DFT results

* KCuGa2Cl8 [P-3]: r2SCAN+rVV10 shifted to the HSE06 gap refractive index at 589 nm (across c) 1.81, refractive index at 589 nm (along c) 1.79
* alluaudite-type NaMnFe<sub>2</sub>(PO<sub>4</sub>)<sub>3</sub>: r2SCAN+U shifted to the HSE06 gap refractive index at 589 nm (at 44° from c) 1.80, refractive index at 589 nm (at 35° from a) 1.88, refractive index at 589 nm (at 29° from b) 1.91
* tetragonal ZnAu<sub>2</sub>Br<sub>4</sub> [I-42m]: r2SCAN+rVV10 shifted to the HSE06 gap refractive index at 589 nm (across c) 2.34, refractive index at 589 nm (along c) 2.35
* triclinic CsNpSn<sub>2</sub>Br<sub>8</sub> [P-1]: r2SCAN+rVV10 shifted to the HSE06 gap refractive index at 589 nm (at 37° from b) 1.98, refractive index at 589 nm (at 4° from c) 2.05, refractive index at 589 nm (at 37° from a) 2.13
* LiInUCl6 [P-31c]: r2SCAN+U shifted to the HSE06 gap refractive index at 589 nm (across c) 1.85, refractive index at 589 nm (along c) 1.86
* γII-lithium iron silicate: r2SCAN+U shifted to the HSE06 gap refractive index at 589 nm (along a) 1.71, refractive index at 589 nm (along b) 1.72, refractive index at 589 nm (along c) 1.72
* tetragonal MgMnWO<sub>6</sub> [P4<sub>2</sub>nm]: r2SCAN+U shifted to the HSE06 gap refractive index at 589 nm (across c) 2.53, refractive index at 589 nm (along c) 2.63
* RbK2AsCl6 [R3]: r2SCAN+rVV10 shifted to the HSE06 gap refractive index at 589 nm (across c) 1.84, refractive index at 589 nm (along c) 1.83
* monoclinic Li<sub>4</sub>PbNiO<sub>6</sub> [C2]: r2SCAN+U shifted to the HSE06 gap refractive index at 589 nm (perpendicular to the ab plane) 2.34, refractive index at 589 nm (along a) 2.44, refractive index at 589 nm (along b) 2.48
* hexagonal LaAg<sub>3</sub>(CN)<sub>6</sub>·3H<sub>2</sub>O [P6<sub>3</sub>/mcm]: r2SCAN+rVV10 shifted to the HSE06 gap refractive index at 589 nm (across c) 1.90, refractive index at 589 nm (along c) 1.98 [expt.: refractive index = 1.699 (at 589 nm, greatest principal value)]
* Y3CmV4O16 [C222]: r2SCAN shifted to the HSE06 gap refractive index at 589 nm (along a) 2.17, refractive index at 589 nm (along b) 2.00, refractive index at 589 nm (along c) 2.00
* monoclinic La(OH)S [P2<sub>1</sub>/m]: r2SCAN shifted to the HSE06 gap refractive index at 589 nm (perpendicular to the ab plane) 2.10, refractive index at 589 nm (along b) 2.14, refractive index at 589 nm (along a) 2.32